We ran r²SCAN on hafnium tin oxide (Hf3SnO8) (#3) and found that its lattice thermal conductivity in its best direction at 300 K by the Boltzmann equation in r2SCAN is 13.13 W/(m K).